According to vdW-DF2, the (001) surface plane of Zr6N2O (Pnnm) (19.5 Å thin film) (remark: doubtful: it includes the strain energy of another functional's geometry) has a surface energy per unit area of 1.87 J/m².

According to DFT (r2SCAN), the (101) surface plane of Zr2Nb2Pd (I4/mmm) (13.1 Å thin film) has a surface energy per unit area of 2.22 J/m².